Computed values

PET-MAD-S 1.6 (machine-learned potential) run on MgLa2Rh3Ge4 (P-4m2), neutral Rh vacancy (5-fold site), 30-atom cell, from the pure elements finished: E_f = 1.5 eV
LDA run on orthorhombic Ca6Zn5Sn (No. 71), neutral V_{Ca} defect (next to 6 Ca, 2 Sn and 6 Zn), simulation box of 24 atoms finished: DOS within ~0.4 eV of EF = 0.620 states/eV per atom